α-aluminum oxide, complex of La substituting for Al and La substituting for Al, spin-1/2 center with charge +1 and roughly C1 symmetry by DD-PBE0 on HSE06 geometries → combined contribution of all aluminum atoms to the net spin magnetisation -0.01 electrons, combined contribution of all lanthanum atoms to the net spin magnetisation 0.02 electrons, combined contribution of all oxygen atoms to the net spin magnetisation 0.99 electrons